{"formula": "La2ZnTiO6 (lanthanum zinc titanate)", "sg": "P21/c, #14", "case": "at a temperature of 300 K", "xc": "r²SCAN", "median mean free path of heat carriers [nm]": 31, "thermal-conductivity-weighted median phonon group velocity [km s⁻¹]": 2.9, "median phonon lifetime (heat-carrying modes) [ps]": 9.9}
{"formula": "Lu3AlO6", "sg": "R-3, #148", "case": "at a temperature of 600 K", "xc": "r²SCAN", "median mean free path of heat carriers [nm]": 52, "thermal-conductivity-weighted median phonon group velocity [km s⁻¹]": 2.9, "median phonon lifetime (heat-carrying modes) [ps]": 15}
{"formula": "Na4Ga3Si3O12Br", "sg": "P-43n", "case": "at 300 K", "xc": "r²SCAN", "median mean free path of heat carriers [nm]": 80, "thermal-conductivity-weighted median phonon group velocity [km s⁻¹]": 2.5, "median phonon lifetime (heat-carrying modes) [ps]": 19}
{"formula": "Mg2SnVO6", "sg": "P1, #1", "case": "at a temperature of 600 K", "xc": "r2SCAN+U", "median mean free path of heat carriers [nm]": 27, "thermal-conductivity-weighted median phonon group velocity [km s⁻¹]": 4.2, "median phonon lifetime (heat-carrying modes) [ps]": 5.2}
{"formula": "In7GeIrO8", "sg": "F-43m", "case": "at 600 K", "xc": "r²SCAN", "median mean free path of heat carriers [nm]": 33, "thermal-conductivity-weighted median phonon group velocity [km s⁻¹]": 2.8, "median phonon lifetime (heat-carrying modes) [ps]": 13}
{"formula": "tetragonal Ca3Mn2Ge3O12 garnet", "case": "at a temperature of 300 K", "xc": "r2SCAN+U", "median mean free path of heat carriers [nm]": 33, "thermal-conductivity-weighted median phonon group velocity [km s⁻¹]": 3.6, "median phonon lifetime (heat-carrying modes) [ps]": 8.8}
{"formula": "SrLaCoO4", "sg": "Cmcm", "case": "at 300 K", "xc": "r2SCAN+U", "median mean free path of heat carriers [nm]": 20, "thermal-conductivity-weighted median phonon group velocity [km s⁻¹]": 3.4, "median phonon lifetime (heat-carrying modes) [ps]": 6.2}
{"formula": "Cd4ZnSe5", "sg": "R3m, #160", "case": "at a temperature of 300 K", "xc": "r2SCAN+rVV10", "median mean free path of heat carriers [nm]": 79, "thermal-conductivity-weighted median phonon group velocity [km s⁻¹]": 1.7, "median phonon lifetime (heat-carrying modes) [ps]": 32}
{"formula": "Ag3TaSe3S", "sg": "R3m", "case": "at 300 K", "xc": "r2SCAN+rVV10", "median mean free path of heat carriers [nm]": 55, "thermal-conductivity-weighted median phonon group velocity [km s⁻¹]": 1.5, "median phonon lifetime (heat-carrying modes) [ps]": 33}
{"formula": "Ba4TeSeS2", "sg": "P2/m", "case": "at 300 K", "xc": "r2SCAN+rVV10", "median mean free path of heat carriers [nm]": 37, "thermal-conductivity-weighted median phonon group velocity [km s⁻¹]": 1.8, "median phonon lifetime (heat-carrying modes) [ps]": 20}
{"formula": "GdY15O24", "sg": "C2", "case": "at 300 K", "xc": "r²SCAN", "median mean free path of heat carriers [nm]": 130, "thermal-conductivity-weighted median phonon group velocity [km s⁻¹]": 3.4, "median phonon lifetime (heat-carrying modes) [ps]": 29}
{"formula": "Mg2AlCr3S8", "sg": "R-3m, #166", "case": "at a temperature of 600 K", "xc": "r²SCAN", "median mean free path of heat carriers [nm]": 61, "thermal-conductivity-weighted median phonon group velocity [km s⁻¹]": 3.6, "median phonon lifetime (heat-carrying modes) [ps]": 13}
{"formula": "MgSnF6", "sg": "R-3", "case": "at 300 K", "xc": "r²SCAN", "median mean free path of heat carriers [nm]": 19, "thermal-conductivity-weighted median phonon group velocity [km s⁻¹]": 2.7, "median phonon lifetime (heat-carrying modes) [ps]": 6.3}
{"formula": "Dy3WO6(BO3)", "sg": "P63, #173", "case": "at a temperature of 300 K", "xc": "r²SCAN", "median mean free path of heat carriers [nm]": 24, "thermal-conductivity-weighted median phonon group velocity [km s⁻¹]": 2.6, "median phonon lifetime (heat-carrying modes) [ps]": 8.1}
{"formula": "SrZrSi2O7", "sg": "P21/c, #14", "case": "at a temperature of 600 K", "xc": "r²SCAN", "median mean free path of heat carriers [nm]": 19, "thermal-conductivity-weighted median phonon group velocity [km s⁻¹]": 3.2, "median phonon lifetime (heat-carrying modes) [ps]": 4.8}
{"formula": "InAsTe3", "sg": "P21/m, #11", "case": "at a temperature of 300 K", "xc": "r2SCAN+rVV10", "median mean free path of heat carriers [nm]": 21, "thermal-conductivity-weighted median phonon group velocity [km s⁻¹]": 1.5, "median phonon lifetime (heat-carrying modes) [ps]": 13}